Calculated properties

compound  symmetry  case  functional  remark  result
monoclinic ordered TlI$_{1.5}$Br$_{0.5}$  C2/m  -  G₀W₀@r2SCAN (with r2SCAN's spin-orbit coupling added)  -  computed least direct gap by G0W0 with spin-orbit coupling 2.55 eV; computed excess of the least direct gap over the band gap by G0W0 with spin-orbit coupling 0.25 eV
monoclinic K$_{3}$BAs$_{2}$  C2/c  -  DFT (r2SCAN)  -  electronic permittivity 4.34
tetragonal Rb$_{2}$PoBr$_{6}$  I4/m  -  hybrid DFT (HSE06)  -  computed band gap 3.26 eV
monoclinic Rh$_{2}$SiP  P2$_{1}$/m  -  DFT (r2SCAN)  -  net moment 0.00 μB per atom
orthorhombic praseodymium yttrium oxide PrYO$_{3}$  Pnma  -  DFT (r2SCAN)  without LO-TO splitting  top optical phonon 619 cm⁻¹
orthorhombic Sr-Tl compound SrTl$_{5}$  Cmmm  wavelength: 532, thickness: 10  DFT (PBEsol)  -  least plasma energy over polarisations 3.95 eV; ratio of the second-greatest to the greatest of the three principal plasma energies 0.93; reflectance at 532 nm 80 %; plasmonic quality −ε1/ε2 at 532 nm 1.48; lightness L* 91; redness a* -2
tetragonal lutetium silver telluride LuAgTe$_{2}$  P$\bar{4}$2$_{1}$m  -  DFT (r2SCAN)  -  electronic permittivity 9.98
orthorhombic lithium gold sulfide Li$_{3}$AuS$_{2}$  Ibam  gap: HSE06, wavelength: 589, thickness: 500  an independent-particle absorption spectrum (r2SCAN+rVV10, shifted to HSE06's gap)  -  computed height of the onset of absorption above the band gap 0.59 eV; spread of the onset of absorption between polarisations 0.49 eV
orthorhombic MgB$_{12}$C$_{2}$  Imma  -  DFT (r2SCAN)  -  electronic permittivity 7.40; lowest optical vibration at Γ 146 cm⁻¹; highest vibration at Γ, with the longitudinal shift 1241 cm⁻¹
tetragonal Rb$_{3}$BP$_{2}$  P4$_{2}$/mnm  -  r2SCAN+rVV10  -  net moment 0.00 μB per atom
potassium titanium nickel antimonide (KTi₂Ni₃Sb₃)  P3m1  -  hybrid DFT (HSE06)  -  computed band gap 0.00 eV
tetragonal Rh-Ta-Sn compound Rh$_{2}$TaSn  I4/mmm  -  DFT (PBEsol)  -  volume 15.8 Å³ per atom
cubic barium platinum hydride Ba$_{2}$PtH$_{6}$  Fm$\bar{3}$m  -  linear response in r2SCAN  -  electron-phonon coupling λ 0.41
cubic iridium beryllium silicide Ir$_{2}$BeSi  Fm$\bar{3}$m  -  linear response in PBEsol  -  electron-phonon coupling λ 0.27
rock-salt barium oxide  -  -  DFT (r2SCAN)  -  net moment 0.00 μB per atom
tetragonal zirconium palladium hydride Zr$_{2}$PdH$_{2}$  I4/mmm  -  phonons alone in r2SCAN, at 300 K  -  mean free path of electrons at 300 K in r2SCAN 2.0 nm